According to TASK, a Ga vacancy near the interface of a SiO2 layer on a GaN(1-100) substrate (3.4 Å from the interface 2 plane, in GaN, coordinated to 4 N) (remark: one site in one model; a metastable level in HSE06; the defect moves or rebonds away from this site; the same calculation in HSE06 missed its lab check) has a defect transition level (+3/0) above E_V of GaN of 0.39 eV.

According to HISS, N3≡Si• + SH near the polar-face Si3N4/GaN interface (Si3N4/GaN interface #2 (N-polar, (000-1)), 1.0 Å on the amorphous Si3N4 side) (remark: one site in one model; one charge is only metastable; the glass itself may hold the carrier; a lower structure may be missing; the passivant also bonds to other atoms; the passivant doesn't stay bonded at the defect; the defect moves or rebonds away from this site; a nearby site is lower; a lower state of another sort isn't counted; the same calculation in HSE06 missed its lab check) has a defect transition level (+2/+1) above E_V of GaN of 4.39 eV.

According to HSE06, a near-interface N vacancy complexed with 2 H atoms at Al2SiO5/GaN(0001) (1.5 Å deep in GaN, interface 1, Ga-face (0001) GaN/Al2SiO5) (remark: one site in one model; a metastable level; its depth differs with its charge; this method missed its lab check) has a defect transition level (+1/0) above E_V of GaN of 3.17 eV and a defect transition level (0/-1) above E_V of GaN of 3.05 eV.